Simulation summary

Task: estimate the HSE06-D3(BJ)//r²SCAN+rVV10 result for the reaction Mo(C6H6)2 → Mo(C6H6)* + C6H6 at a full inhibitor layer of bis(dimethylamino)dimethylsilane (bound by SiMe2(NMe2)2 + H* → SiC4H12N* + C2H7N; 1.8 per nm²) on a-Al2O3 slab with 7.2 surface OH per nm² (1.11 nm² supercell) (remark: not checked against measurements; a structure isn't fully relaxed; from a constrained structure, not a true saddle; one patch of a glass that a learned potential made; the slab has a lower form).
Answer: transition-state level, with the zero of energy at the separated reactants 1.12 eV and ETS(inhibited) − ETS(uninhibited), each at its best site 0.31 eV

Q: What does r²SCAN + Landauer transport give for the (101)[010] symmetric tilt grain boundary in θ-CuAl2 doped with interstitial boron (solute coverage 4.34 atoms/nm²) (remark: this method missed its lab check on pure metals' clean boundaries; a lower structure of the clean boundary exists; the solute changed the boundary's structure; may not be converged)?
A: The ΔγGB (specific resistance change from the clean GB) is 0.262 fΩ m², the area-specific resistance is 0.931 fΩ m², the mean electron reflection probability is 47.6 % and the Landauer–Büttiker conductance per unit area is 0.5118 ×10¹⁵ S/m².

Task: estimate the r²SCAN+rVV10//rev-vdW-DF2 result for the reaction Mo((CH3)3CN)2(N(CH3)2)2* → Mo((CH3)3CN)2(CH3NCH2)(N(CH3)2)* + H* on Mo(110) precovered with 9.1 NH per nm² (surface cell area 1.75 nm²) (remark: the same calculation in rev-vdW-DF2 missed its lab check on clean surfaces' barriers; the layer rearranges into a higher form than its reference, and a lower one may exist; it binds differently on the clean surface).
Answer: difference in gas-referenced transition-state energy between the covered and clean surfaces (covered − clean) 3.95 eV

Q: What does r²SCAN+rVV10 give for a 5-atom Cu cluster on bare monoclinic HfO2(-111) (lowest form found, unreacted with the surface) (remark: this method missed its lab check)?
A: The energy gain per atom on clustering of isolated adatoms (positive if clustering is favourable) is 1.14 eV, the single-atom removal energy, referenced to an isolated adatom on the surface is 1.51 eV, the formation energy per atom relative to the bulk metal is 1.33 eV, the mean adsorption energy per atom relative to free atoms (positive = exothermic) is 2.81 eV and the energy to split into supported clusters of 3 and 2 atoms is 1.55 eV.

Q: What does r2SCAN give for H interstitial defect in amorphous Ga2O3 (remark: a learned potential made the glass; not checked against measurements; in r2SCAN it would probably ionise first at some sites)?
A: The standard deviation of the easiest single hop's barrier height over sites, for H hopping from metal to metal in charge state -1 is 0.46 eV.

Task: estimate the ωB97M-V//r²SCAN+rVV10 result for atomic O adsorbed on bare α-quartz SiO2(0001), closed by siloxane bridges (coverage of 0.70 nm⁻²) (remark: not checked against measurements).
Answer: binding energy to the surface (negative if bound) -0.08 eV and binding energy relative to ½ O2 (negative = more stable than ½ O2) 2.60 eV

Q: What does r²SCAN-D4//ωB97X-D3(BJ) give for electron-impact cracking of RhH(CO)4 gas to Rh(CO)4⁺ + H + 2e⁻ (remark: not checked against measurements)?
A: The 0 K thermochemical threshold energy is 9.77 eV.

Task: estimate the PBEsol on r²SCAN+rVV10 geometries result for an isolated slab with 8 metal-atom layers built from bulk P42/nmc Hf0.5Zr0.5O2 in the (100) orientation (Miller indices referred to a 3.6 × 3.6 × 5.2 Å cell, alternating Hf and Zr planes, under +1.5% biaxial strain, clean surfaces) (remark: not checked against measurements).
Answer: energy of the equally strained parent crystal relative to the unstrained bulk monoclinic (P21/c) phase 123.0 meV per cation

Task: estimate the BEEF-vdW on rev-vdW-DF2 geometries result for an ordered monolayer of the thiol C11H24S (R-SH → RS* + H*, R = undecyl, H* on a surface anion) on TiO2(101) (anatase, clean surface) (remark: not checked against measurements; a small difference, which magnifies errors; at one density or more, protons moved, so the layer isn't quite the equation's product).
Answer: energy change per molecule added on taking the packing density from 2.58 to 3.45 per nm² (negative if energy is released) -0.6 eV and energy change per molecule added on taking the packing density from 3.45 to 5.17 per nm² (negative if energy is released) -0.4 eV

Q: What does HSE06 + Boltzmann transport with a constant mean free path give for fcc Al (structure optimized with r2SCAN) (remark: the same calculation in r2SCAN missed its lab check)?
A: The Hall carrier density at 295 K from the absolute value of the average Hall coefficient is 15.1 ×10²² cm⁻³ and the Hall mobility per nm of mean free path at 295 K is 0.794 cm²/Vs.

Task: estimate the ωB97M-V/SMD//B3LYP-D4 with 12 explicit outer waters result for the ligand exchange [Cu(C2H7NO)(H2O)]⁺ + C2H7NO → [Cu(C2H7NO)2]⁺ + H2O in water (ligand, in any protonation state: ethanolamine) (remark: this method missed its lab check; the method's mean absolute error on like measurements is 1.8 log units).
Answer: log10 of the association constant at 25 °C 6.0 and ΔrG° at 25 °C -34.1 kJ mol⁻¹

Task: estimate the PBE0-D3(BJ)/SMD//B3LYP-D4 with no outer waters result for the aqueous half-reaction [MoO3F(H2O)]⁻ + H⁺ + e⁻ ⇌ [MoOF(OH)3]⁻ (remark: the same calculation in ωB97M-V/SMD missed its lab check; the method's mean absolute error on like measurements is 0.38 V).
Answer: standard electrode potential relative to the standard hydrogen electrode (SHE) 0.11 V